DFT results

* HfC (Fm3̄m), carbon-site manganese, rich limits set by the pure elements or spontaneous vacancies, ignoring other compounds: DFT (r2SCAN) (remark: not checked against measurements) solution energy (Hf-rich, Mn from bulk Mn) 5.14 eV, solution energy (C-rich, Mn from bulk Mn) 6.58 eV
* amorphous In-Ga-O with In:Ga = 2:1, In atom (bonded to 6 O; 3.66 Å from the defect) at an O vacancy with one H 4.3 Å away (charge -1; as H on metal; the missing O was bonded to 2 In and 1 Ga; the metals nearest to the vacant site are In at 1.8 Å, In at 2.0 Å, In at 2.2 Å, In at 2.3 Å and In at 3.8 Å): LAK on r2SCAN geometries (remark: such values missed their lab check, which had only other elements; a learned potential made the glass; it may ionize in a larger cell; metals trap two of the electrons, and in HSE06 such forms are almost never as stable as charge +1; the sign means little, as η is near 1) quadrupole coupling C_Q of ¹¹⁵In 170 MHz
* polar orthorhombic hafnia (Pca2$_{1}$, #29), point defect Al$_\text{Hf}$, spin state with total moment 1 μB for defect charge 0 and 0 μB for defect charge -1: HISS (remark: the same atoms are lower as another defect) mass-weighted displacement ΔQ between the charge states (0/-1) 3.65 amu^½ Å, largest displacement of an atom between the charge states (0/-1) 0.23 Å
* bare GaN(10-10), ordered monolayer of the alcohol C4H10O (R-OH → RO* + H*, R = butyl, H* on a surface anion), 4.06 molecules per nm², 2 per cell: optB88-vdW on rev-vdW-DF2 geometries (remark: not checked against measurements) reaction energy per molecule (from the uncoated surface and the gas, negative if favourable) -2.90 eV